First-principles data

With r2SCAN, we obtain for tetragonal MgTiIn₂ (P4/mmm, no. 123) a ΔHf of -0.21 eV/atom.
With r2SCAN, we obtain for AgCu2SiF8 (P-1) a saturation magnetisation μ_0M_s of 0.079 T.